According to PET-OMat-S (machine-learned potential), a Ni3Sb4(001) slab (space group C2/m) (5.2 Å thick) has a surface energy σ of 0.28 J m-2. At the RPBE level, the (010) surface of Ta2O5 (space group Cmmm) (19.5 Å film) (remark: doubtful: it includes the strain energy of another functional's geometry) shows a surface energy σ of 0.39 J m-2. According to DFT (PBE), a VTa2C3(001) slab (space group Immm) (18.3 Å thick) (remark: doubtful: it includes the strain energy of another functional's geometry) has a surface energy σ of 3.38 J m-2. According to r2SCAN meta-GGA, an AuLuGe(11-20) slab (space group P6_3mc) (6.7 Å thick) (remark: doubtful: it includes the strain energy of another functional's geometry) has a surface energy σ of 1.43 J m-2. According to DFT (PBE), an YBaAs(100) slab (space group I4/mmm) (4.5 Å thick) has a surface energy σ of 0.30 J m-2. According to DFT (PBE), an AuCoC2Se2(010) slab (space group Pc) (16.9 Å thick) has a surface energy σ of 0.13 J m-2. At the DFT (PBEsol) level, a L10 NiPd(110) slab (space group P4/mmm) (7.5 Å thick) shows a surface energy σ of 2.10 J m-2. According to DFT-LDA, an Au2Mn(001) slab (space group I4/mmm) (17.4 Å thick) has a surface energy σ of 2.15 J m-2. At the PET-OMat-S (machine-learned potential) level, the (100) surface of CsCNS (space group Pnma) (11.9 Å film) shows a surface energy σ of 0.08 J m-2. According to r2SCAN+rVV10, a NiPtGe2(010) slab (space group P2_1/m) (5.5 Å thick) (remark: doubtful: it includes the strain energy of another functional's geometry) has a surface energy σ of 1.63 J m-2. According to MACE-MPA-0 (machine-learned potential), a wurtzite-derived zinc silicon nitride(100) slab (10.5 Å thick) has a surface energy σ of 1.88 J m-2. According to PBEsol+D3, a gallium(III) sulfide(100) slab (space group Imm2) (3.6 Å thick) (remark: doubtful: it includes the strain energy of another functional's geometry) has a surface energy σ of 0.59 J m-2.